## monoclinic hafnium dioxide (P21/c), substitutional Si on the Hf site, overall spin moment 1 μB when the defect charge is -1, 0 μB when it is -2
r2SCAN results
remark: the host also self-traps holes; from an extrapolated curve; such barriers missed their lab check, and real ones can be far lower
classical hole capture barrier at charge -2 from the configuration coordinate diagram: 2.23 eV

## beta-Si3N4 (P63/m), Fe on Si's site, net spin 4 μB at charge 0 and 5 μB at charge -1
r2SCAN results
remark: the spin is unsure; may be a broken-symmetry spin state; from an extrapolated curve; such barriers missed their lab check, and real ones can be far lower
classical hole capture barrier at charge -1 from the configuration coordinate diagram: 0.00 eV
Marcus barrier for hole capture in charge state -1: 0.00 eV

## indium gallium zinc oxide (InGaZnO4) (P2/m), substitutional Re on the Ga site, cation-ordered structure, total magnetic moment 1 μB for q = +3 and 2 μB for q = +2
HISS results
remark: from an extrapolated curve; such barriers missed their lab check, and real ones can be far lower
classical hole capture barrier at charge +2 from the configuration coordinate diagram: 0.03 eV

## 4H-carborundum, Ti–vacancy defect pair (Ti_Si–V_C), hexagonal C site plus cubic (k) Si site, M(q = -1) = 1 μ_B, M(q = -2) = 0 μ_B
HISS results
remark: such barriers missed their lab check, and real ones can be far lower
classical e⁻ capture barrier (CCD curve crossing, q_initial = -1): 0.14 eV
Marcus-theory energy barrier to electron capture, initial charge -1: 0.13 eV